First-principles data

monoclinic ScPt₂Zn₂ [No. 11] / r2SCAN / minimum Pt–Zn interatomic distance 2.62 angstrom / shortest Zn–Zn distance 2.62 angstrom / minimum Sc–Pt interatomic distance 2.68 angstrom
triclinic C₁₁H₁₃Br₂N₃Ni [No. 2] / r²SCAN+rVV10 / minimum H–C interatomic distance 1.08 angstrom / minimum N–C interatomic distance 1.34 angstrom / minimum N–Ni interatomic distance 1.98 angstrom / minimum Ni–Br interatomic distance 2.41 angstrom
orthorhombic RbPbRhF₆ [No. 74] / r2SCAN / minimum Rh–F interatomic distance 1.97 angstrom / minimum Pb–F interatomic distance 2.40 angstrom / minimum Rb–F interatomic distance 2.91 angstrom
rhombohedral Rb₆HgBr₈ [No. 148] / r²SCAN+rVV10 / minimum Hg–Br interatomic distance 2.86 angstrom / minimum Rb–Br interatomic distance 3.39 angstrom